1. Si7Sn (I-42m): r2SCAN G_H 61.11 GPa, isotropic Young's modulus in the Voigt–Reuss–Hill (VRH) scheme 148.8 GPa, elastic modulus C11 149.9 GPa, elastic modulus C12 56.46 GPa, elastic modulus C13 56.84 GPa
2. Cs2HgGeSe4 (I-4): PET-OMAD-S (machine-learned potential) G_H 6.22 GPa, isotropic Young's modulus in the Voigt–Reuss–Hill (VRH) scheme 16.98 GPa, elastic modulus C11 41.74 GPa, elastic modulus C12 25.76 GPa, elastic modulus C13 13.48 GPa, elastic modulus C33 20.51 GPa
3. Hf2IrAg (P4/mmm): MACE-MPA-0 (machine-learned potential) G_H 30.17 GPa, isotropic Young's modulus in the Voigt–Reuss–Hill (VRH) scheme 84.91 GPa, elastic modulus C11 227.0 GPa, elastic modulus C12 100.0 GPa, elastic modulus C13 140.6 GPa, elastic modulus C33 160.0 GPa
4. Ti2Si3C5 (I-4m2): MACE-MPA-0 (machine-learned potential) G_H 68.93 GPa, isotropic Young's modulus in the Voigt–Reuss–Hill (VRH) scheme 182.4 GPa, elastic modulus C11 322.9 GPa, elastic modulus C12 45.86 GPa, elastic modulus C13 137.4 GPa, elastic modulus C33 265.9 GPa
5. Pd2AgGa (P4/mmm): PET-OMat-S (machine-learned potential) G_H 40.60 GPa, isotropic Young's modulus in the Voigt–Reuss–Hill (VRH) scheme 109.7 GPa, elastic modulus C11 171.1 GPa, elastic modulus C12 91.09 GPa, elastic modulus C13 106.9 GPa, elastic modulus C33 150.3 GPa
6. InGa3Al3N7 (R3m): PET-OMAD-S (machine-learned potential) G_H 92.42 GPa, isotropic Young's modulus in the Voigt–Reuss–Hill (VRH) scheme 236.0 GPa, elastic modulus C11 320.9 GPa, elastic modulus C12 112.3 GPa, elastic modulus C13 86.38 GPa, elastic modulus C33 375.8 GPa
7. Ag7P (Fm-3m): GFN1-xTB (tight binding) G_H 23.40 GPa, isotropic Young's modulus in the Voigt–Reuss–Hill (VRH) scheme 66.01 GPa, elastic modulus C11 142.3 GPa, elastic modulus C12 113.9 GPa, elastic modulus C44 32.62 GPa, Poisson's ratio (Voigt–Reuss–Hill average) 0.411
8. Ga3Al3B2Sb8 (R3m): PET-MAD-S 1.6 (machine-learned potential) G_H 34.77 GPa, isotropic Young's modulus in the Voigt–Reuss–Hill (VRH) scheme 86.64 GPa, elastic modulus C11 103.0 GPa, elastic modulus C12 32.05 GPa, elastic modulus C13 28.49 GPa, elastic modulus C33 129.3 GPa
9. Ti2Co3Al (P4/mmm): PET-OMat-S (machine-learned potential) G_H 76.86 GPa, isotropic Young's modulus in the Voigt–Reuss–Hill (VRH) scheme 198.7 GPa, elastic modulus C11 243.2 GPa, elastic modulus C12 119.0 GPa, elastic modulus C13 115.9 GPa, elastic modulus C33 250.4 GPa
10. Mg3Hg4S5Se2 (R3m): MACE-MPA-0 (machine-learned potential) G_H 16.36 GPa, isotropic Young's modulus in the Voigt–Reuss–Hill (VRH) scheme 44.07 GPa, elastic modulus C11 71.71 GPa, elastic modulus C12 40.77 GPa, elastic modulus C13 31.51 GPa, elastic modulus C33 80.40 GPa
11. Y6SbO12 (R-3): SevenNet-l3i5 (machine-learned potential) G_H 61.75 GPa, isotropic Young's modulus in the Voigt–Reuss–Hill (VRH) scheme 161.8 GPa, elastic modulus C11 224.6 GPa, elastic modulus C12 111.1 GPa, elastic modulus C13 92.71 GPa, elastic modulus C33 236.4 GPa
12. stannite-type Cu2HgGeTe4: PBEsol G_H 21.26 GPa, isotropic Young's modulus in the Voigt–Reuss–Hill (VRH) scheme 56.37 GPa, elastic modulus C11 72.72 GPa, elastic modulus C12 45.17 GPa, elastic modulus C13 45.15 GPa, elastic modulus C33 69.31 GPa
13. CuBS2 (I-42d): PET-OMAD-S (machine-learned potential) G_H 63.28 GPa, isotropic Young's modulus in the Voigt–Reuss–Hill (VRH) scheme 161.8 GPa, elastic modulus C11 183.7 GPa, elastic modulus C12 94.92 GPa, elastic modulus C13 92.88 GPa, elastic modulus C33 168.3 GPa
14. Zr3Mg2 (R-3m): EAM (force field) G_H 23.26 GPa, isotropic Young's modulus in the Voigt–Reuss–Hill (VRH) scheme 65.59 GPa, elastic modulus C11 195.4 GPa, elastic modulus C12 94.93 GPa, elastic modulus C13 72.40 GPa, elastic modulus C33 226.6 GPa
15. KBaBO3 (C2/m): PBEsol G_H 22.49 GPa, isotropic Young's modulus in the Voigt–Reuss–Hill (VRH) scheme 60.59 GPa, Poisson's ratio (Voigt–Reuss–Hill average) 0.347, v_L (polycrystal) 4.721 km/s, transverse elastic wave velocity in the polycrystal 2.285 km/s
16. Ca2IrCuC (P4/mmm): PET-OMat-S (machine-learned potential) G_H 39.65 GPa, isotropic Young's modulus in the Voigt–Reuss–Hill (VRH) scheme 101.3 GPa, elastic modulus C11 125.7 GPa, elastic modulus C12 12.76 GPa, elastic modulus C13 26.85 GPa, elastic modulus C33 398.2 GPa
17. In5GaAsP3Sb2 (P1): PBEsol G_H 26.59 GPa, isotropic Young's modulus in the Voigt–Reuss–Hill (VRH) scheme 68.98 GPa, maximum zone-centre phonon frequency ω_max of the modelled cell 313.5 cm-1, formation energy referenced to the C222 phases of In5GaP4Sb2 and In5GaAs4Sb2 1.147 meV atom⁻¹, Poisson's ratio (Voigt–Reuss–Hill average) 0.297, empirical Vickers hardness estimate 4.016 GPa
18. Ba2CaPbS4 (P2/m): PET-OMat-S (machine-learned potential) G_H 26.55 GPa, isotropic Young's modulus in the Voigt–Reuss–Hill (VRH) scheme 66.78 GPa, Poisson's ratio (Voigt–Reuss–Hill average) 0.258, v_L (polycrystal) 4.201 km/s, transverse elastic wave velocity in the polycrystal 2.400 km/s, θ_D from the mean sound velocity 257.6 K
19. WRu2Pd (P4/mmm): SevenNet-0 (machine-learned potential) G_H 70.35 GPa, isotropic Young's modulus in the Voigt–Reuss–Hill (VRH) scheme 195.8 GPa, elastic modulus C11 398.0 GPa, elastic modulus C12 220.7 GPa, elastic modulus C13 286.6 GPa, elastic modulus C33 325.5 GPa
20. B3PAsSb (Imm2): PET-MAD-S 1.6 (machine-learned potential) G_H 114.3 GPa, isotropic Young's modulus in the Voigt–Reuss–Hill (VRH) scheme 267.1 GPa, Poisson's ratio (Voigt–Reuss–Hill average) 0.169, empirical Vickers hardness estimate 17.25 GPa, v_L (polycrystal) 7.547 km/s, transverse elastic wave velocity in the polycrystal 4.765 km/s
21. Zr2RuIn (P4/mmm): PET-MAD-S 1.6 (machine-learned potential) G_H 32.24 GPa, isotropic Young's modulus in the Voigt–Reuss–Hill (VRH) scheme 87.27 GPa, elastic modulus C11 194.3 GPa, elastic modulus C12 64.07 GPa, elastic modulus C13 69.42 GPa, elastic modulus C33 119.8 GPa
22. Mg2SiGeSe6 (R3): SevenNet-0 (machine-learned potential) G_H 13.58 GPa, isotropic Young's modulus in the Voigt–Reuss–Hill (VRH) scheme 37.93 GPa, maximum zone-centre phonon frequency ω_max of the modelled cell 303.3 cm-1, formation energy referenced to the R-3 phases of MgGeSe3 and MgSiSe3 1.928 meV atom⁻¹, Poisson's ratio (Voigt–Reuss–Hill average) 0.396, v_L (polycrystal) 4.138 km/s
23. BeHgMnTe3 (Imm2): PBEsol (remark: not the ground state) G_H 16.53 GPa, isotropic Young's modulus in the Voigt–Reuss–Hill (VRH) scheme 44.46 GPa, highest spin magnetic moment among all atomic sites 4.296 Bohr magnetons, Poisson's ratio (Voigt–Reuss–Hill average) 0.345, v_L (polycrystal) 3.336 km/s, transverse elastic wave velocity in the polycrystal 1.623 km/s
24. Ga4PAs3 (Pm): r2SCAN G_H 49.54 GPa, isotropic Young's modulus in the Voigt–Reuss–Hill (VRH) scheme 122.3 GPa, Poisson's ratio (Voigt–Reuss–Hill average) 0.235, empirical Vickers hardness estimate 7.480 GPa, v_L (polycrystal) 5.333 km/s